First-principles data

When Bi4 Pd4 Zr3 (space group No. 121) is calculated with r²SCAN, the calculated least direct gap is 1.07 eV.